formula, symmetry, system, functional, remark, result
tetragonal BaCa2Mg(110) surface, P4/mmm, 8.3 Å film, r2SCAN, -, electronic DOS in a window of about ±0.2 eV centered on the Fermi energy 1.243 states/eV per atom
trigonal RbFeMo2O8(10-10) surface, P-3, 4.9 Å film, PBEsol, not the ground state, net spin moment 0.25 Bohr magnetons per atom
orthorhombic Ga2BAs2Sb(100) surface, Imm2, 7.8 Å film, r2SCAN, -, calculated VBM–CBM gap 0.85 eV
rhombohedral Pb2Cd2SnSe5(010) surface, R-3m, 8.4 Å film, HSE06, -, surface energy per unit area 0.18 J/m²
hexagonal Ti4BiN2S, P-6m2, -, PBEsol, without LO-TO splitting, ω_max(Γ) 581 cm^-1
monoclinic Y2Ni2Cu3(100) surface, C2/m, 13.2 Å film, SevenNet-l3i5 (machine-learned potential), -, surface energy per unit area 0.96 J/m²
trigonal Ni7Au2, P-31m, "Pt at the Ni position (Pt_Ni) (next to 6 Au and 6 Ni), 1 in 21", PBEsol+DMFT, -, maximum PM-phase persistent d-shell moment 0.442 μ_B; largest instantaneous d-shell moment m_inst 1.040 μ_B
cubic CaYAuGe, F-43m, "Si at the Ge position (Si_Ge), 1 in 8", PET-OMat-S (machine-learned potential), -, ΔE_sub 0.44 eV
trigonal CoCuSn2(10-10) surface, P-3m1, 6.9 Å film, PBEsol, -, vacuum work function 4.26 eV
CaRuGa2, Pnma, "(001) surface, 8.8 Å film", HSE06, -, vacuum work function 3.13 eV
Nb5Ru, P4/mmm, "(110) surface, 6.8 Å film", HSE06, -, vacuum work function 4.53 eV
rhombohedral Nb2WMo4, R3m, -, HSE06, -, electronic DOS in a window of about ±0.4 eV centered on the Fermi energy 0.396 states/eV per atom
monoclinic La2NiAgZn, P2_1/m, "Li at the Ag position (Li_Ag), 12.5% Li", HISS, -, electronic DOS in a window of about ±0.4 eV centered on the Fermi energy 0.595 states/eV per atom
CaCu4Si3, P4/mmm, "neutral Cu vacancy, 32-atom cell, from the pure elements", LDA, doubtful: it includes the strain energy of another functional's geometry, E_f 1.39 eV
rhombohedral BaZrO3(10-10) surface, R-3c, 6.8 Å film, HSE06, -, surface energy per unit area 1.23 J/m²
MnCuGa, P-62m, "(10-10) surface, 14.1 Å film", HSE06, -, vacuum work function 4.32 eV
rhombohedral RbTlI2(11-20) surface, R3m, 14.7 Å film, HSE06, -, calculated lowest direct band-gap energy E_dir 3.677 eV
Sc3Pt2, -, "slab model of the (10-10) surface, about 12 Å thick", PBEsol, -, electronic DOS in a window of about ±0.2 eV centered on the Fermi energy 0.822 states/eV per atom
monoclinic Ag2CdSiSe2Te2, C2, "Zn at the Ag position (Zn_Ag), 25% Zn", PBEsol, -, calculated E_LUMO − E_HOMO 0.000 eV
tetragonal Ti5In4(110) surface, I4/mmm, 14.3 Å film, HSE06, -, vacuum work function 4.54 eV
tetragonal HfW3N2, P4mm, -, PBEsol, -, electronic DOS in a window of about ±0.4 eV centered on the Fermi energy 0.321 states/eV per atom
hexagonal Ba3Sr2Al5Sn, P-6m2, "neutral Sn-on-Al antisite defect (Sn_Al) (4-fold site), 33-atom cell", HSE06, -, electronic DOS in a window of about ±0.4 eV centered on the Fermi energy 0.308 states/eV per atom
monoclinic YSeO3F(010) surface, P2_1/m, 10.5 Å film, rev-vdW-DF2, -, VBM depth below vacuum 6.78 eV
cubic Ti2MoRh, Fm-3m, -, r2SCAN, -, volume per atom 15.0 Å^3/atom
monoclinic Sr2Bi2O5, P2_1/c, "Sb at the Bi position (Sb_Bi), 1 in 8", r2SCAN, -, calculated largest spacing between adjacent energy levels near the Fermi level 2.445 eV; calculated E_LUMO − E_HOMO 2.445 eV
IrPTe, Pca21, "(010) surface, 18.2 Å film", PBEsol, -, VBM depth below vacuum 5.02 eV
tetragonal TaPd9Sb2, P4/mmm, -, r²SCAN+SOC, -, electronic DOS in a window of about ±0.4 eV centered on the Fermi energy 0.492 states/eV per atom
cubic Ti2NbIn(110) surface, Fm-3m, 4.6 Å film, LDA, -, vacuum work function 4.23 eV
MgSnO3, Cmcm, -, r2SCAN, -, formation enthalpy -2.20 eV/atom
monoclinic AgZnBi, C2/m, "Cu at the Zn position (Cu_Zn), 1 in 8", HSE06, -, electronic DOS in a window of about ±0.4 eV centered on the Fermi energy 0.209 states/eV per atom
rhombohedral Ti2Ru3Sb2(11-20) surface, R3m, 4.4 Å film, PBEsol, -, electron affinity 4.10 eV
WGeSi, Fmm2, -, PBEsol, doubtful: it relaxed to a cell whose proportions differ from the given one's by over 8%, electronic DOS in a window of about ±0.4 eV centered on the Fermi energy 0.207 states/eV per atom